{"compound": "intermetallic Hf3Ti", "space_group": "P-6m2", "method": "DFT-r2SCAN", "mass per unit volume [g/cm3]": 11.48, "energy relative to competing phases [meV per atom]": 45, "cohesive energy Ec [eV atom⁻¹]": 5.95, "DOS at EF [per eV per atom]": 0.67}
{"compound": "Mg2Li4GeSi3Te4S8", "space_group": "P1", "method": "DFT-r2SCAN", "mass per unit volume [g/cm3]": 3.08, "cohesive energy Ec [eV atom⁻¹]": 3.65}
{"compound": "VMn8Si2B9", "space_group": "Cmcm", "method": "DFT-r2SCAN", "mass per unit volume [g/cm3]": 6.16, "energy relative to competing phases [meV per atom]": 25, "DOS at EF [per eV per atom]": 0.22}
{"compound": "Cd12Hg2Au6Pd5Rh2", "space_group": "Cmmm", "method": "DFT-r2SCAN", "mass per unit volume [g/cm3]": 12.54, "energy relative to competing phases [meV per atom]": 34, "cohesive energy Ec [eV atom⁻¹]": 2.70, "DOS at EF [per eV per atom]": 0.31}
{"compound": "lead zirconium titanium oxide Pb3ZrTi2O12", "space_group": "P2/c", "method": "r2SCAN+rVV10", "mass per unit volume [g/cm3]": 7.67, "energy relative to competing phases [meV per atom]": 18, "cohesive energy Ec [eV atom⁻¹]": 5.55}
{"compound": "NdNi4Si", "space_group": "Cmmm", "method": "DFT-r2SCAN", "mass per unit volume [g/cm3]": 8.15, "energy relative to competing phases [meV per atom]": -37, "DOS at EF [per eV per atom]": 0.64}
{"compound": "ScBO3", "space_group": "C2/c", "method": "DFT-r2SCAN", "mass per unit volume [g/cm3]": 3.64, "cohesive energy Ec [eV atom⁻¹]": 7.00, "measured": "ScBO3 (calcite type, R-3c): density = 3.45 g/cm³"}
{"compound": "SiO2", "space_group": "C2/m", "method": "DFT-r2SCAN", "mass per unit volume [g/cm3]": 2.30, "energy relative to competing phases [meV per atom]": 26, "cohesive energy Ec [eV atom⁻¹]": 6.44, "measured": "SiO2 (phase not stated): density = 2.65 g/cm³ (crystalline), cohesive energy = 445.8 kcal/mol, or 6.444 eV per atom (atomization enthalpy of polymeric solid)"}
{"compound": "KWO3", "space_group": "Cmcm", "method": "DFT-r2SCAN", "mass per unit volume [g/cm3]": 6.62, "energy relative to competing phases [meV per atom]": 138, "cohesive energy Ec [eV atom⁻¹]": 5.66, "DOS at EF [per eV per atom]": 0.16}
{"compound": "lithium calcium oxide Li10Ca2O7", "space_group": "P-3m1", "method": "DFT-r2SCAN", "mass per unit volume [g/cm3]": 2.47, "cohesive energy Ec [eV atom⁻¹]": 4.33}
{"compound": "aluminum niobium chloride AlNbCl8", "space_group": "Immm", "method": "r2SCAN+rVV10", "mass per unit volume [g/cm3]": 2.50, "energy relative to competing phases [meV per atom]": 35, "cohesive energy Ec [eV atom⁻¹]": 3.76}
{"compound": "NiTeSe", "space_group": "P3m1", "method": "r2SCAN+rVV10", "mass per unit volume [g/cm3]": 7.29, "energy relative to competing phases [meV per atom]": 7, "cohesive energy Ec [eV atom⁻¹]": 3.66, "DOS at EF [per eV per atom]": 0.41, "measured": "NiTeSe (kitkaite, P-3m1): density = 7.22 g/cm³ (calculated from X-ray cell)"}
{"compound": "Pd5Cd", "space_group": "Cmmm", "method": "DFT-r2SCAN", "mass per unit volume [g/cm3]": 11.49, "energy relative to competing phases [meV per atom]": -2, "cohesive energy Ec [eV atom⁻¹]": 3.80, "DOS at EF [per eV per atom]": 1.04}
{"compound": "silver molybdenum oxide AgMoO3", "space_group": "F-43m", "method": "DFT-r2SCAN", "mass per unit volume [g/cm3]": 6.03, "cohesive energy Ec [eV atom⁻¹]": 4.88, "DOS at EF [per eV per atom]": 0.443}
{"compound": "Sc7As3Se", "space_group": "P4/nmm", "method": "DFT-r2SCAN", "mass per unit volume [g/cm3]": 4.65, "energy relative to competing phases [meV per atom]": 30, "cohesive energy Ec [eV atom⁻¹]": 4.79, "DOS at EF [per eV per atom]": 0.52}
{"compound": "Al3RhS6", "space_group": "R3", "method": "DFT-r2SCAN", "mass per unit volume [g/cm3]": 3.66, "energy relative to competing phases [meV per atom]": 49, "cohesive energy Ec [eV atom⁻¹]": 4.43}
{"compound": "nickel beryllium silicide Ni3BeSi2", "space_group": "P-3m1", "method": "DFT-r2SCAN", "mass per unit volume [g/cm3]": 6.57, "energy relative to competing phases [meV per atom]": 46, "cohesive energy Ec [eV atom⁻¹]": 4.98, "DOS at EF [per eV per atom]": 0.29}
{"compound": "yttrium ruthenium silicide YRuSi", "space_group": "P4/nmm", "method": "DFT-r2SCAN", "mass per unit volume [g/cm3]": 6.30, "energy relative to competing phases [meV per atom]": -29, "cohesive energy Ec [eV atom⁻¹]": 5.91, "DOS at EF [per eV per atom]": 0.58}
{"compound": "actinium tin germanide AcSnGe", "space_group": "Cmcm", "method": "DFT-r2SCAN", "mass per unit volume [g/cm3]": 7.72, "energy relative to competing phases [meV per atom]": 16, "cohesive energy Ec [eV atom⁻¹]": 4.22, "DOS at EF [per eV per atom]": 0.56}
{"compound": "MoRu2", "space_group": "P63/mmc", "method": "DFT-r2SCAN", "mass per unit volume [g/cm3]": 11.63, "energy relative to competing phases [meV per atom]": 108, "cohesive energy Ec [eV atom⁻¹]": 6.01, "DOS at EF [per eV per atom]": 0.88}
{"compound": "Y11CuW12O48", "space_group": "P1", "method": "r2SCAN+U", "mass per unit volume [g/cm3]": 7.16, "energy relative to competing phases [meV per atom]": 99}
{"compound": "CdMgBa3As2Se2", "space_group": "R3m", "method": "r2SCAN+rVV10", "mass per unit volume [g/cm3]": 5.11, "energy relative to competing phases [meV per atom]": 7, "cohesive energy Ec [eV atom⁻¹]": 3.98}
{"compound": "RuAlHg7Ag16Si7O32", "space_group": "Cmm2", "method": "DFT-r2SCAN", "mass per unit volume [g/cm3]": 7.21, "energy relative to competing phases [meV per atom]": 120, "cohesive energy Ec [eV atom⁻¹]": 4.07}
{"compound": "intermetallic MgRhIn2", "space_group": "Cmcm", "method": "DFT-r2SCAN", "mass per unit volume [g/cm3]": 7.39, "energy relative to competing phases [meV per atom]": 19, "cohesive energy Ec [eV atom⁻¹]": 3.39, "DOS at EF [per eV per atom]": 0.35}